Simulation summary

According to r2SCAN, Ca5Sb2Te2 [Cmce] has a bulk modulus of 38 GPa.

According to r2SCAN, intermetallic Zr4Co2In5 [P2/m, No. 10] has a bulk modulus of 100 GPa.